1. interstitial H near the interface of Al2O3 on Si(001), 1.0 Å into the amorphous Al2O3 from interface 2, the lower (001) face of Si against Al2O3, bonded to 1 O at charge +1, bonded to 1 Si at charge -1: HSE (remark: one site in one model; its rebonding leaves an atom further out short of a bond; this method missed its lab check) isotropic Si-29 hyperfine coupling constant of the atom with the largest spin density, charge state 0 -217.6 MHz
2. the transition state of the gas-phase oxidative addition Rh(MeCp) + CH3OH → RhH(CH3O)(MeCp), singlet path: ωB97X-D3(BJ) distance between the O and H atoms of the bond being broken 1.30 angstrom, order of the breaking oxygen-hydrogen bond from Mayer analysis 0.41, d(Rh–O) of the forming bond 2.10 angstrom, Mayer's bond order for the nascent rhodium-oxygen bond 0.38, d(Rh–H) of the forming bond 1.63 angstrom, Mayer's bond order for the nascent rhodium-hydrogen bond 0.56
3. the reaction I2* → 2 I* on Ni/Si-terminated NiSi(111) precovered with 13.0 O per nm², 1.16 nm² cell: RPBE//rev-vdW-DF2 (remark: the layer has a lower arrangement that the search missed; the surface itself rearranges; counts from the reactant's rearranged layer; the top may be too high, as its layer is in a higher form than the reactant's; may include a further rebuilding of the surface; any barrier to entering the layer is left out; only an estimate, as no saddle converged) E_TS relative to the gas-phase reactant 0.76 eV
4. bare Mo(110) surface, intact adsorbed COS, coverage 0.89 per nm²: r²SCAN on r²SCAN+rVV10 geometries (remark: partly dissociated, with a bond stretched by over 18%; at best metastable, as a reacted form is lower) WF after adsorption 4.77 eV
5. rutile GeO2:Hf (P42/mnm) with Hf_Ge on 4.17% of Ge sites, 1.5×10²¹ cm⁻³, periodic array of neutral dopants, at the undoped r2SCAN lattice, no spin-orbit coupling: LAK on r²SCAN geometries (remark: not checked against measurements) root-mean-square matrix element for electron scattering by dopants, multiplied by the cell volume, at wavevector transfer 0.73 Å⁻¹ and 1.54 eV from the band edge 30 eV Å³
6. interstitially incorporated Mo in amorphous Zr2Al2O7, charge +3, mean over cells: HSE06 on r²SCAN geometries (remark: not checked against measurements; a learned potential made the glass; a lower path may be missing) barrier to diffuse 10 Å from its lowest-energy site 4.84 eV
7. Zn solute at the fcc Ir Σ3 (111)[1-10] STGB (coherent twin), substituting for Ir, 1.3 solute atoms per nm²: PBEsol + Landauer transport (remark: the same calculation in r2SCAN missed its lab check on pure metals' clean boundaries; may not be converged) Δγ_GB (specific resistance change from the clean GB) 0.107 fΩ m², RA product 0.204 fΩ m², mean reflection coefficient for electrons 28.1 %, Landauer G/A 1.378 ×10¹⁵ S/m²
8. aqueous cleavage of the Si-O bond of Si(CH3)2-O in the ring Si(CH3)2O(SiH2O)3 (a cluster model of a low-k organosilicate) by F⁻, 3 further explicit waters, etchant at 1 mol/L, associative path: ωB97M-V/C-PCM//B3LYP-D4 (remark: this method missed its lab check; the change with temperature is unreliable) base-10 logarithm of the per-bond Eyring rate in s⁻¹ at 80 °C and an etchant concentration of 1 mol L⁻¹ -0.3
9. reaction Sc(MeCp)* + H* → Sc* + MeCpH* on Sc/Si-terminated ScSi(010) (axes c < a < b), MeCpH: 1-methylcyclopentadiene: optB88-vdW//rev-vdW-DF2 (remark: the same calculation in rev-vdW-DF2 missed its lab check; the saddle is only one stage's, and another may be higher; a lower path, on which other bonds change too, may exist; DFT didn't follow the whole path) E_a relative to separately adsorbed reactants 2.48 eV
10. (100) surface of Si0.5Ge0.5 with each dimer capped by OH at silicon and H at germanium, the groups alternating sides along the row, Ru atom (bonded to 4 O) of intact adsorbed RuO4, coverage 0.82 per nm²: r²SCAN on r²SCAN+rVV10 geometries (remark: one random arrangement of the alloy; at best metastable, as a reacted form is lower; a bond of the surface opens; less sure, as electrons probably drifted into a level that the hole pulls down) Bader charge on Ru in the core-hole state, including the charge of the hole 1.46 e, ΔN_Bader of the adsorbate (core-hole state minus ground state, overestimates charge transfer) 0.68
11. amorphous Ga-Zn oxide (Ga:Zn = 1:1), O atom (bonded to 2 Ga and 2 Zn; 3.12 Å from the defect) at interstitial H (charge -1; as H on metal; nearest metals Zn at 1.6 Å, Zn at 2.2 Å, Zn at 2.4 Å, Zn at 2.8 Å and Ga at 2.8 Å): r²SCAN (remark: such values missed their lab check; a learned potential made the glass; usually not the lowest form at this charge; includes a lasting rearrangement of the glass) ¹⁷O NMR quadrupolar coupling parameter C_Q -3.45 MHz, asymmetry η_Q of the quadrupole coupling tensor 0.88
12. Al(C2H5)I on the θ-CuAl2(101) surface terminated by Al and Cu: optB88-vdW//rev-vdW-DF2 (remark: the same calculation in rev-vdW-DF2 missed its lab check) reaction energy to form it from solid aluminum and gaseous CH4, HI and H2 -0.90 eV
13. clean (110) surface of GaAs, reaction Sb(CH3)3(g) → Sb(CH3)2* + CH3* (dissociative adsorption; Sb(CH3)2 goes to the As atom and CH3 to the Ga atom) at two bonded surface atoms (bare Ga and bare As), 1.35 nm² cell: RPBE//r²SCAN+rVV10 (remark: r2SCAN+rVV10 missed its lab check on barriers; a higher saddle may lie on the way) E_a from the adsorbed state 1.74 eV, TS energy vs. separated reactants 1.60 eV, reverse barrier 1.73 eV
14. Tm-doped tetragonal (P42/nmc) ZrO2 with Tm on 6.25% of cation sites and compensating vacancies on 1.56% of O sites, stress-free, one quasi-random Zr30Tm2O63 cell: r²SCAN+rVV10 effective coordination number (ECN) of Tm 7.7, average bond length of Tm 2.300 angstrom, effective coordination number (ECN) of Zr 6.8, average bond length of Zr 2.159 angstrom, effective coordination number (ECN) of O 3.5, average bond length of O 2.166 angstrom
15. clean (10-10) surface of GaN, reaction N2H4(g) → N2H3* + H* (dissociative adsorption; N2H3 goes to the Ga atom and H to the N atom) at two top atoms that face each other across a trough (bare Ga and bare N), 1.32 nm² cell: r²SCAN+rVV10 ZPE shift of the forward reaction barrier, from the adsorbed state -0.13 eV, zero-point energy correction to the transition-state energy relative to the separated reactants -0.04 eV, change in zero-point energy on adsorption, before reaction 0.08 eV, zero-point correction to ΔE_rxn, from the separated reactants to the product 0.07 eV
16. Nb (niobium) [#229], vacancy-mediated Rh diffusion, on Nb's site, paired with a vacancy of Nb: r²SCAN (remark: not checked against measurements) migration barrier in all three dimensions 1.64 eV, highest saddle-point energy for solute jumps, relative to the most stable solute–vacancy pair 1.64 eV, solute–vacancy binding enthalpy at 0 K (positive when the pair is bound) 0.26 eV